Computed values

r2SCAN with half a core hole run on amorphous InGaZnO4 (cooled at 3 K/ps), O atom (neighbours Ga at 1.81 Å (which has 4 O), Zn at 2.01 Å (4 O), In at 2.13 Å (5 O); 2.88 Å from the defect) at an O vacancy (charge 0; the missing O was bonded to 1 In and 2 Ga; nearest metals Ga at 1.5 Å, Ga at 1.7 Å, In at 2.4 Å, In at 3.2 Å and Ga at 3.6 Å), 1 eV broadening, energy scale calibrated to ZnO's measured peak (remark: such values missed their lab check; a learned potential made the glass) finished: onset of the O K-edge absorption (where the cross-section reaches 0.25 Mb) = 531.79 eV, centroid of the O K-edge absorption (over 528 to 548 eV) = 538.73 eV, peak energy of the O K-edge absorption (1st of 3 peaks) = 535.0 eV, peak energy of the O K-edge absorption (2nd of 3 peaks) = 537.7 eV, peak energy of the O K-edge absorption (3rd of 3 peaks) = 546.5 eV